hexagonal La2O3 (No. 164), Hf_La–Hf_La pair, charge -1, spin 1/2, about C1 symmetry, nucleus: La with 7 O at 2.37 to 3.10 Å, with the most spin by DD-PBE0 on HSE06 geometries (remark: this charge is never the stable one; the cell is far too small for this state) => Voronoi spin population of the atom 0.136 electrons
zinc-blende GaAs, v_As–Be_Ga pair, charge +1, spin 1/2, about Cs symmetry, nucleus: Ga with 3 As at 2.40 to 2.41 Å, 4.22 Å from the atom with the most spin, mean of 2 alike by DD-PBE0 on HSE06 geometries (remark: this charge is never the stable one) => Voronoi spin population of the atom 0.100 electrons
baddeleyite-type HfO2, W_Hf–Sr_Hf pair, charge +1, spin 1/2, about C1 symmetry, nucleus: Hf with 7 O at 1.97 to 2.56 Å, 2.08 Å from the atom with the most spin by PBEsol on HSE06 geometries (remark: this charge is never the stable one) => Voronoi spin population of the atom -0.010 electrons
4H-SiC, Au_Si, 4H polytype, charge +1, spin 1, on the hexagonal site of Si, about Cs symmetry, nucleus: C with 3 Si at 1.86 Å and 1 Au at 2.14 Å, with the most spin by r2SCAN on HSE06 geometries (remark: the ground state is unsure) => Voronoi spin population of the atom 0.373 electrons
zinc-blende Si0.5Ge0.5, Cd_Si, an ordered alloy, charge 0, spin 1, about C3v symmetry, nucleus: Cd with 4 Ge at 2.50 to 2.60 Å, part of the defect, 2.6 Å from the atom with the most spin by r2SCAN on HSE06 geometries (remark: the ground state is unsure; probably depends on the cell's size) => Voronoi spin population of the atom 0.171 electrons
baddeleyite (ZrO2), Y_Zr–Cl_O pair, charge +1, spin 1/2, on the O site with 3 Zr at a mean 2.09 Å, about C1 symmetry, nucleus: Cl with 2 O at 2.37 to 2.70 Å, 3 Zr at 2.47 to 3.03 Å and 1 Y at 2.74 Å, part of the defect, 2.37 Å from the atom with the most spin by DD-PBE0 on HSE06 geometries (remark: this charge is never the stable one) => Voronoi spin population of the atom 0.143 electrons
HfZrO4 (Pc), Si on Hf's site next to a vacancy of O, polar orthorhombic phase, Hf and Zr in alternate (001) planes, charge +1, spin 1/2, on the O site with 2 Hf and 2 Zr at a mean 2.19 Å, about C1 symmetry, nucleus: Si with 5 O at 1.72 to 1.87 Å, part of the defect, 3.79 Å from the atom with the most spin by DD-PBE0 on HSE06 geometries (remark: this charge is never the stable one) => Voronoi spin population of the atom 0.001 electrons
θ-Al2O3, Si_Al–Mg_Al pair, charge +1, spin 1/2, on the Al site with 4 O at a mean 1.77 Å and the Al site with 6 O at a mean 1.93 Å, about C1 symmetry, nucleus: Si with 4 O at 1.62 to 1.67 Å, part of the defect, 4.38 Å from the atom with the most spin by r2SCAN on HSE06 geometries (remark: HSE06, which gave the structure, may spread the hole too far) => Voronoi spin population of the atom 0.000 electrons
rutile SnO2 (P42/mnm), Al on Sn's site next to Zn on Sn's site, charge -2, spin 1/2, about Cs symmetry, nucleus: Sn with 6 O at 1.99 to 2.12 Å, 3.67 Å from the atom with the most spin by r2SCAN on HSE06 geometries => Voronoi spin population of the atom -0.001 electrons
β-Si3N4 (No. 176), Os_Si, charge +1, spin 1/2, about Cs symmetry, nucleus: Si with 4 N at 1.71 to 1.73 Å, 3.02 Å from the atom with the most spin, mean of 2 alike by DFT-HSE06 => Voronoi spin population of the atom 0.005 electrons, integrated d spin density inside the atomic PAW sphere 0.002 electrons
bixbyite In2O3 (No. 206), Te_O, charge +1, spin 1/2, about C1 symmetry, nucleus: Te with 1 O at 2.25 Å and 4 In at 2.55 to 3.06 Å, part of the defect and with the most spin by DD-PBE0 on HSE06 geometries (remark: this charge is never the stable one) => Voronoi spin population of the atom 0.353 electrons
HfSiO4 (No. 141), Y_Hf–Ti_Hf pair, charge 0, spin 1/2, about C1 symmetry, nucleus: Si with 4 O at 1.58 to 1.67 Å, 1.67 Å from the atom with the most spin by DD-PBE0 on HSE06 geometries => Voronoi spin population of the atom -0.004 electrons
zinc-blende GaP, H_i–Mg_Ga pair, charge -1, spin 1/2, about Cs symmetry, nucleus: P with 4 Ga at 2.35 to 2.37 Å, 2.37 Å from the atom with the most spin by PBEsol on HSE06 geometries (remark: this charge is never the stable one) => Voronoi spin population of the atom 0.062 electrons
low quartz (SiO2), Bi_Si, charge 0, spin 1/2, about C1 symmetry, nucleus: Si with 4 O at 1.60 to 1.62 Å, 4.27 Å from the atom with the most spin by DFT-HSE06 => Voronoi spin population of the atom 0.004 electrons, l = 0 projected spin population in the atom's PAW sphere 0.001 electrons, PAW-sphere p spin population of the atom 0.003 electrons, integrated d spin density inside the atomic PAW sphere 0.002 electrons
antiferrodistortive SrTiO3, Ir_Ti, charge +1, spin 1, about C1 symmetry, nucleus: Sr with 12 O at 2.64 to 2.87 Å, 3.4 Å from the atom with the most spin by DD-PBE0 on HSE06 geometries (remark: some of the distortion may be the host's own) => Voronoi spin population of the atom 0.002 electrons
Si2N2O (No. 36), P_Si–B_Si pair, charge +1, spin 1/2, about C1 symmetry, nucleus: Si with 1 O at 1.61 Å and 3 N at 1.70 to 1.82 Å, 1.82 Å from the atom with the most spin by r2SCAN on HSE06 geometries (remark: not fully relaxed) => Voronoi spin population of the atom -0.008 electrons